Calculated properties

We ran PET-MAD (a learned potential) on a Σ3 twist (110) grain boundary in Mo with C in hole 2 and its tight atom taken out and found that its segregation energy per defect is -0.564 eV and its excess volume is 0.597 angstrom.

We ran PET-MAD (a learned potential) on the O–Si⁴⁺–O pathway for oxygen migration around site 3 of an amorphous SiO₂ network containing an O vacancy (Si–O–Si bridge angles of 115° and 144°) and found that its defect formation energy E_form, taking the atom in crystalline silicon as the reference is 4.29 eV and its migration barrier Em is 1.50 eV.

When the Ru grain boundary on (10-12) with its tightly packed Ru atom replaced by Cl is calculated with PET-MAD (a learned potential), the segregation energy per defect is -1.04 eV and the excess volume is 0.806 angstrom.

When a Σ3(111) grain boundary in Co with C for its tight atom, in a 4-fold cell is calculated with r2SCAN (our DFT code, relaxing), the segregation energy per defect is 1.05 eV, the grain boundary formation energy is 0.94 J m⁻² and the excess volume is 0.512 angstrom.

When substitutional Ga on Si site 2 of plane 5, with 4 Si nearest neighbors, in sample 1 of an amorphous Ti₀.₅₀Si₀.₅₀ contact to Si is calculated with a tunnelling model on HSE06+SOC, the log10 of the specific contact resistance in Ω cm² is -9.18.

When a Σ5(210) grain boundary in Mo with O for its roomy atom and O for its tight atom is calculated with r2SCAN (our DFT code, on a learned potential's structure), the specific resistance γR is 1.938 fΩ m².

We ran PET-MAD (a learned potential) on a (10-14) grain boundary in Ru, second form, with O in hole 2 and C in hole 3 and C for its tight atom and found that its segregation energy per defect is -1.09 eV, its grain boundary formation energy is -0.285 J m⁻² and its excess volume is 0.700 angstrom.

When the S dopant occupying Si site 1 in the amorphous Ti₀.₅₀Si₀.₅₀ contact film on Si (wide sample 3, neighboring atoms: 2 Ti and 3 Si) is calculated with a tunnelling model on HSE06+SOC, the log10 of the specific contact resistance in Ω cm² is -9.18.

We ran r2SCAN meta-GGA on the Mo Σ5(310) GB with interstitial O (site 3) and with C and O substituting for Mo at the large- and small-volume sites, respectively and found that its segregation energy per defect is -2.11 eV, its grain boundary formation energy is -4.60 J m⁻², its excess volume is 1.68 angstrom and its specific resistance γR is 2.278 fΩ m².

We ran kinetic Monte Carlo on PET-MAD (a learned potential) on O/Rh(111) (100 L O₂ at 700 K) and found that its atomic oxygen coverage Θ is 0.72 ML.

We ran r2SCAN (VASP, relaxed, force limit: 0.01) on the Si₀.₅Ge₀.₅/amorphous Ti₀.₅₀(Si,Ge)0.50 interface (sample 2) with Se in place of Si at site 1 of layer 5 (neighboring atoms: 2 Ge and 2 Si) and found that its segregation energy E_seg from the bulk is -0.281 eV, its ΔSBH for electrons is -0.509 eV and its excess volume introduced by the dopant is 8.15 Å^3.

We ran PET-MAD (a learned potential) on a Σ17(223) grain boundary in Ir with C in hole 1 and H in hole 2 and found that its segregation energy per defect is -0.661 eV, its grain boundary formation energy is 0.492 J m⁻² and its excess volume is 0.553 angstrom.

When C hopping along O-Si⁴⁺-NH(for O) at a Si(001)/SiO2 interface, model A (around 19: Si-O-Si 144° and 155°) is calculated with PET-MAD (a learned potential), the defect formation energy E_form, taking the atom in crystalline silicon as the reference is 3.76 eV and the energy difference for the hop (final minus initial) is -1.30 eV.

We ran r2SCAN (VASP, relaxed, force limit: 0.015, k points: 4, spin orbit: False) on the Si₀.₅Ge₀.₅/amorphous Ti₀.₅₀(Si,Ge)0.50 interface (sample 21) with Sb in place of Si at site 1 of layer 4 (neighboring atoms: 1 Ge and 3 Si) and found that its segregation energy E_seg from the bulk is -0.434 eV, its ΔSBH for electrons is -0.704 eV and its excess volume introduced by the dopant is 9.62 Å^3.

When chemisorbed O on 1 ML Pt/Ru(0001) after dosing 3 L of O₂ at 350 K is calculated with kinetic Monte Carlo on PET-MAD (a learned potential), the atomic oxygen coverage Θ is 0.41 ML.

We ran PET-MAD (a learned potential) on a Σ13(510) grain boundary in Cu with C in hole 1 and C for its roomy atom and S for its tight atom and found that its segregation energy per defect is -0.891 eV and its excess volume is 1.25 angstrom.

When Ru (10-13) GB structure 2 with O_i at site 1 is calculated with PET-MAD (a learned potential), the segregation energy per defect is -0.527 eV, the grain boundary formation energy is 0.538 J m⁻² and the excess volume is 0.346 angstrom.

We ran PET-MAD (a learned potential) on Pb hopping along Si⁰-Ge(for Si³⁺)-Se(for O) at a Si(001)/SiO2 interface, model A (entry 1: Si-Si 2.39 Å, Si-O-Si 118°) at +2.5% strain and found that its defect formation energy E_form, taking the atom in crystalline silicon as the reference is 2.46 eV and its energy difference for the hop (final minus initial) is -1.33 eV.

When a Σ5(310) grain boundary in Mo with S at interstitial site 1 and substitutional C at the tight site is calculated with LDA (SIESTA, on a learned potential's structure, single-ζ), the specific resistance γR is 1.561 fΩ m².

When chemisorbed O on 1 ML V/Ru(0001) is calculated with HSE06 (VASP) (remark: may be unconverged), the Δφ(θ = 1/4 ML) is -0.15 eV.

When B for Si in plane 5 (site 1, with 4 Si as neighbours) at a contact of amorphous Ti0.50Si0.50 on Si, sample 5 is calculated with r2SCAN meta-GGA, the excess volume introduced by the dopant is -11.2 Å^3, the residual energy E_res after removing the dopant is 0.00038 eV and the unsigned residual change in volume following dopant removal is 0.21 Å^3.

We ran PET-MAD (a learned potential) on chemisorbed O on 1 ML Tc/Ir(111) and found that its E_ads(O) at 1/4 ML is -4.44 eV, its differential adsorption energy of oxygen on going from 1/4 to 1/2 monolayer is -4.26 eV, its adsorption energy of oxygen on increasing the coverage from 1/2 to 1 ML is -3.97 eV and its frequency of the oxygen vibration normal to the surface at 1/4 ML coverage is 508 1/cm.

We ran PET-MAD (a learned potential) on the Ru grain boundary on (10-14) with its tightly packed Ru atom replaced by F and found that its segregation energy per defect is -2.03 eV, its grain boundary formation energy is 0.376 J m⁻² and its excess volume is 0.567 angstrom.

We ran PET-MAD (a learned potential) on carbon hopping from O-site CH₂ via Si⁴⁺ to O, around site 18 (Si-O-Si angles 130° and 127°) in model D of the Si(110)/SiO₂ interface and found that its defect formation energy E_form, taking the atom in crystalline silicon as the reference is -0.104 eV and its energy difference for the hop (final minus initial) is 4.77 eV.